Computed values

## tetragonal Hf₈Ti₄OsRu₃ (I4/mmm)
r2SCAN results
density of electronic states g(E) within roughly 0.4 eV on either side of the Fermi level: 1.049 states/eV per atom

## tetragonal Ag₂UF₈ (I4/mmm)
HISS results
calculated band-gap energy: 3.6 eV

## MoRu4Al3 (I4/mmm), (100) surface, 8.5 Å film
HSE06 results
remark: doubtful: it includes the strain energy of another functional's geometry
γ_surf: 2.8 J/m2

## monoclinic Sb₄STe₅ (Cm), 2D sheet, 3 monolayers
PBEsol results
remark: doubtful
CBM depth below vacuum: 4.3 eV

## trigonal Ta₄Al₂CN (P3̄m1), neutral native N interstitial (Nᵢ), 32-atom supercell
HSE06 results
density of electronic states g(E) within roughly 0.4 eV on either side of the Fermi level: 0.220 states/eV per atom

## TiAuAl2 (P4/mmm), neutral Ti vacancy, 32-atom cell
HSE03 results
density of electronic states g(E) within roughly 0.4 eV on either side of the Fermi level: 0.405 states/eV per atom

## cubic ScNi (Pm3̄m), (110) slab, film thickness 17.7 Å
r2SCAN results
vacuum work function: 3.6 eV

## A15 Mo3Ge (Pm-3n), Hf substituting for Mo, 1 in 24
HSE06 results
density of electronic states g(E) within roughly 0.4 eV on either side of the Fermi level: 0.393 states/eV per atom

## Mn₂Ag₂AlS₆, slab model of the (010) surface, about 10 Å thick, orientation given in the ordered crystal's axes, with oxygen in place of the outermost sulfur
PBEsol results
maximum site-projected spin moment: 2.620 Bohr magnetons

## rhombohedral Ba₂IrNiZn₆ (R3̄m), (112̄0) slab, film thickness 13.2 Å
r2SCAN+rVV10 results
γ_surf: 1.1 J/m2

## AlB₂N₃, O-on-N substitution (O_N) in a sheet, O doping level: 16.7%
HSE06 results
remark: doubtful
valence band maximum below the vacuum level: 4.4 eV

## Tl4InBr5 (I4/m), (100) surface, 15.5 Å film
vdW-DF3-opt1 results
valence band maximum below the vacuum level: 5.4 eV

## monoclinic MgBeSe₂ (Cm)
HSE06 results
formation energy from the elements: -1.1 eV atom⁻¹

## tetragonal HfRh₄Zn₂Si (P4/mmm), Al-on-Si substitution (Al_Si), 1 out of 4
optPBE-vdW results
remark: doubtful: it includes the strain energy of another functional's geometry
substitution energy: -0.9 eV

## tetragonal nickel germanide (NiGe) (P4/nmm)
HSE06 results
calculated band-gap energy: 0.0 eV

## trigonal Au₂Zn₃ (P3̄m1), Ni-on-Au substitution (Ni_Au), 1 out of 18
PBEsol results
substitution energy: 0.3 eV

## tetragonal Sr₈PtBi₅ (I4̄), neutral native Sr interstitial (Srᵢ), supercell size: 28 atoms, reference: pure elements
r2SCAN results
ΔEf: -0.2 eV

## orthorhombic HfCo₆Ga₅ (Cmmm)
PET-OMat-S (machine-learned potential) results
incompressibility: 165 GPa

## monoclinic LiCrGe₂O₆ (C2/c), (001) slab, film thickness 5.1 Å
r2SCAN+rVV10 results
CBM depth below vacuum: 4.7 eV

## β-strontium cyanamide, (112̄0) slab, film thickness 3.9 Å
r2SCAN+rVV10 results
γ_surf: 0.6 J/m2

## monoclinic Ga₇AlP₇As (Cm), Ge-on-P substitution (Ge_P) (site 1 of 7), 1 out of 14
HSE06 results
calculated max. energy gap near EF: 1.279 eV
calculated HOMO-LUMO gap: 0.000 eV

## cubic Cr₁₂SnSi₃ (Fm3̄)
HSE06 results
formation energy from the elements: 0.6 eV atom⁻¹

## ZnAlAsS (R3m), (11-20) surface, 9.8 Å film
PBEsol results
valence band maximum below the vacuum level: 5.6 eV

## LaTlI, Sc-on-La substitution (Sc_La) in a sheet, 1 out of 8
r2SCAN+D3(BJ) results
remark: doubtful: it includes the strain energy of another functional's geometry
substitution energy: 1.4 eV